DFT results

Formula & Case & Method & In–O distance to the leaving group [angstrom] \\
\hline
In(OH)2(H2O)-OZn(OH)(H2O)2 in an aqueous medium & dash indicates the target bond, before onset of attack & B3LYP-D4/C-PCM & 2.133 \\